First-principles data

HSE gives Au substituting for Mo (Au(Mo)) in molybdite (molybdenum(VI) oxide) an emission width at 300 K (electron capture at charge +1) of 0.63 eV. ωB97M-V/SMD//B3LYP-D4 gives the aqueous cleavage of the Ga-Sb bond of Ga(OH)2(H2O)-SbH2 (a cluster model of GaSb) by HF (3 further explicit waters, etchant at 1 mol/L, a path on which the metal first binds the new group) (remark: this method missed its lab check; the metal has fewer neighbors than in many solids, so may react far more easily than its film; the metal may hold too few waters; ωB97M-V's barriers on metals are below measured ones) a log10 of the Eyring rate per bond in s⁻¹ (25 °C, 1 mol/L of etchant) of -5.8. HSE gives Be on Al's site next to Si on Al's site in wurtzite AlN (space group P63mc) (in its lowest form at each charge) (remark: not checked against measurements) a change in formation energy at a hydrostatic volume change of -1.5% (charge +1, Fermi level at the valence band top) of -102 meV, a change in formation energy at a hydrostatic volume change of +1.5% (charge +1, Fermi level at the valence band top) of 94 meV, a change in formation energy at -2% biaxial strain in the (001) plane (charge +1, Fermi level at the valence band top) of -476 meV, a change in formation energy at +2% biaxial strain in the (001) plane (charge +1, Fermi level at the valence band top) of 459 meV, a change in formation energy at -1% strain under uniaxial stress along [100] in the most favourable orientation (charge +1, Fermi level at the valence band top) of -88 meV and a change in formation energy at +1% strain under uniaxial stress along [100] in the most favourable orientation (charge +1, Fermi level at the valence band top) of 85 meV. rev-vdW-DF2//r²SCAN+rVV10 gives the reaction NH3(g) + CH3* → NH2* + CH4(g) (exchange with a surface group; the molecule's H atom bonds to the surface group's C atom, and the rest of the molecule stays on the surface) at a surface Ga atom on otherwise H-covered GaN(0001), strained by −3.0% in its plane (H on three top atoms in four, a neighbouring Ga bears H, 0.99 nm² cell) (remark: not checked against measurements; includes a rearrangement after desorption) a desorption energy of the gaseous product of -0.32 eV. PBEsol ΔSCF on r²SCAN+rVV10 geometries gives an Al atom (in AlCl; bonded to Cl, and to 3 O of the surface) of the adsorbed product of the step O-H* + O-AlMeCl* → (O)2AlCl* + CH4 (earlier: AlMe2Cl monomer binds at O-H and loses Me as CH4) on amorphous Ta2O5 with 4.7 OH per nm² (coverage 0.79 per nm²) (remark: its lab check passed, but had no case like this; one small patch, and a learned potential made the glass; the surface is metastable, as it has a lower form; its calibration, in a metal, may not carry over; the product may have lower forms) a core-level Al 2p3/2 binding energy (from the vacuum level of the adsorbate-free surface, calibrated to one measured line) of 79.02 eV. GGA-PBEsol gives fcc Cu Σ7 (321)[-111] symmetrical tilt boundary containing Si (areal solute density 1/0.96 nm⁻²) (remark: the same calculation in r2SCAN missed its lab check) a segregation energy from a substitutional site in bulk Cu (negative if bound) (most stable site) of -0.39 eV. r²SCAN on r²SCAN+rVV10 geometries predicts that a C atom (bonded to H, 2 C and Ru; one of 6 alike) of intact adsorbed Ru(EtCp)2 on bare cubic TaN(100), distorted (coverage 0.65 per nm²) (remark: the thin slab distorts; the surface is metastable, as it has a lower form; a lower magnetic state wasn't used; partly dissociated, with a bond stretched by over 18%; a bond of the surface opens) has a Bader charge of C (ground state) of 0.00 e and a range of the initial-state C 1s shifts over the like atoms (highest less lowest) of 0.74 eV. RPBE//rev-vdW-DF2 predicts that O_ad on Cp/Ru(10-15) with a Cp surface density of 1.8 nm⁻² (in-plane cell area 1.69 nm²) (remark: the same calculation in rev-vdW-DF2 missed its lab check on clean surfaces; the clean surface's cell may differ in width) has a change in adsorption energy from the clean surface (positive if weaker) of -0.09 eV. LAK on r²SCAN geometries predicts that an O atom (bonded to 3 Ga; 2.77 Å from the defect) at interstitial H (charge -1; as H on metal; nearest metals Ga at 1.6 Å, In at 2.5 Å, Ga at 2.7 Å, Ga at 2.8 Å and In at 3.5 Å) in amorphous indium-gallium oxide (1:2 In:Ga) (remark: such values missed their lab check; a learned potential made the glass; usually not the lowest form at this charge; includes a lasting rearrangement of the glass) has a quadrupole coupling C_Q of ¹⁷O of 4.72 MHz. DD-PBE0 on HSE06 geometries gives a defect pair of Al substituting for B and a vacancy on the N sublattice (Al(B)–V(N)) in hexagonal boron nitride (q = 0, S = 1/2, approximately C2 symmetry, experimental lattice) a net spin on all the Al atoms of 0.12 electrons, a net spin on all the B atoms of 0.75 electrons and a net spin on all the N atoms of 0.13 electrons. LAK ΔSCF on r²SCAN geometries predicts that an O atom (neighbours Ga at 1.85 Å (which has 3 O), Zn at 1.93 Å (5 O), In at 2.07 Å (5 O); 2.33 Å from the defect) at an O vacancy (charge 0; the missing O was bonded to 1 In and 2 Ga; nearest metals Ga at 1.1 Å, Ga at 1.7 Å, In at 2.6 Å, In at 3.0 Å and Zn at 3.3 Å) in amorphous mixed oxide of indium, gallium and zinc in the atomic proportions 2:1:1 (remark: not checked against measurements; a learned potential made the glass) has a core-level O 1s binding-energy shift (relative to its element's mean in the defect-free film) of -0.21 eV. transition-state theory on r²SCAN+rVV10 gives the ligand transfer F* + GaCl3 → Cl* + GaFCl2, which hands Cl to a top Si atom (originally bonded to 3 O and 1 F) on amorphous SiO2 with 4.1 F/nm² (surface area of 1.45 nm² per cell) (remark: this method missed its lab check on barriers; one patch of a glass that a learned potential made; the products lie above the transition state; the surface is metastable, as it has a lower form) a log10 of the rate of crossing the barrier in s⁻¹ (from the gas at 1 Torr, per free site, 150 °C) of -6.5, a log10 of the rate of crossing the barrier in s⁻¹ (from the gas at 1 Torr, per free site, 250 °C) of -5.1, a log10 of the rate of crossing the barrier in s⁻¹ (from the gas at 1 Torr, per free site, 350 °C) of -4.1, a log10 of the rate constant of crossing the barrier in s⁻¹ (from the adsorbed state, 150 °C) of -2.7, a log10 of the rate constant of crossing the barrier in s⁻¹ (from the adsorbed state, 250 °C) of 0.0 and a log10 of the rate constant of crossing the barrier in s⁻¹ (from the adsorbed state, 350 °C) of 1.9. PBEsol on rescaled r²SCAN geometries predicts that an excess oxygen atom in a-Ta4N5 (over-cell mean, most stable site occupation 0.5 in equilibrium with triplet O2 treated as an ideal gas) (remark: not checked against measurements; a most stable site has a host atom moved to another place, and a lower one may have been missed; a learned potential made the glass) has a log10 of the gas pressure in bar (25 °C) of -137.9, a log10 of the gas pressure in bar (100 °C) of -108.3 and a log10 of the gas pressure in bar (400 °C) of -56.0. r²SCAN gives 4H-SiC (P63mc) with S on 1.56% of the C sites (7.6×10²⁰ cm⁻³) (periodic array of neutral dopants, site beside 4 Si (hexagonal), at the undoped r2SCAN lattice, site symmetry m) (remark: not checked against measurements; another form is close in energy, and other methods may prefer it) a lattice strain along c if the cell were freed of 0.266 %, a lattice strain perpendicular to c if the cell were freed of 0.292 %, a linear lattice strain per dopant density of 3.75 Å³ and a calculated change in the band gap from the dopants' lattice strain alone of 0.002 eV. rev-vdW-DF2 gives the reaction SiF* → F* + Si* on Si-terminated tetragonal WSi2(112) precovered with 4.8 Cl per nm² (in-plane cell area 1.24 nm²) (remark: not checked against measurements; the surface itself rearranges; the layer rearranges into a higher form than its reference, and a lower one may exist) a reaction energy (each species adsorbed separately) of 0.11 eV. HSE gives Cl substituting for O (Cl(O)) in monoclinic zirconium dioxide (3-fold Zr-coordinated O site, mean distance 2.09 Å, total magnetic moment 0 μB for q = +3 and 1 μB for q = +2, metastable configuration for q = +2) (remark: it has rearranged away from the named sites; the same atoms are lower as another defect; one charge is never the lowest (negative U); one vibration describes it poorly; such values missed their lab check) an effective phonon energy (charge +3, along the +3/+2 configuration coordinate) of 39 meV, a Huang Rhys factor (charge +2, from the geometry of charge +3) of 120, an effective phonon energy (charge +2, along the +3/+2 configuration coordinate) of 28 meV and an emission width at 0 K (electron capture at charge +3) of 0.76 eV.